Simulation summary

reaction MoCl₄(gas) + 2/3 Al(CH₃)₃(gas) ⟶ Mo(solid) + 2/3 AlCl₃(gas) + 2 CH₃Cl(gas); CCSD(T) with measured sublimation enthalpies; reaction enthalpy at 298 K: -2.11 eV
reaction Ru(CH2CHCHCH2)(PhEt)(g) + 8 H2O(g) → Ru(s) + PhEt(g) + 4 CO2(g) + 11 H2(g), PhEt: ethylbenzene; CCSD(T) with measured sublimation enthalpies; reaction enthalpy at 298 K: 2.27 eV
reaction Rh(cod)Cp(g) + 13/4 chd(g) → Rh(s) + 65/12 C6H6(g) + 21/4 H2(g), chd: 1,3-cyclohexadiene, cod: 1,5-cyclooctadiene; CCSD(T) with measured sublimation enthalpies; reaction enthalpy at 298 K: -0.87 eV